Computed values

When O2 on Ge(111) whose top Ge atoms each carry one H (coverage 0.80 per nm², intact) is calculated with ωB97M-V//r²SCAN+rVV10 (remark: not checked against measurements; at best metastable, as a reacted form is lower in r2SCAN+rVV10), the E_slab+ads − E_slab − E_ads,free is -0.08 eV.
When CO2 adsorbed on Ir(211) precovered with 7.3 CO per nm² (1.09 nm² cell) is calculated with rev-vdW-DF2 (remark: this method missed its lab check on clean surfaces; the layer rearranges into a lower form than its reference), the chemisorption or physisorption energy (negative if bound) is -0.36 eV and the adsorption energy relative to that on the clean surface (positive = destabilized) is 0.26 eV.
We ran RPBE-D3//r²SCAN+rVV10 on ZnEt2 adsorbed on hydroxylated monoclinic ZrO2(-111), with 2.3 terminal OH, 2.3 bridging OH and 2.3 H2O per nm² (coverage 0.75 per nm², intact) (remark: not checked against measurements) and found that its E_slab+ads − E_slab − E_ads,free is -0.55 eV.
When Sn(NMe2)4 adsorbed on Si(100)-(2×1), with one F on each dimer atom (coverage 0.85 per nm², intact) is calculated with rev-vdW-DF2//r²SCAN+rVV10 (remark: not checked against measurements; at best metastable, as a reacted form is lower in r2SCAN+rVV10), the E_slab+ads − E_slab − E_ads,free is -1.00 eV.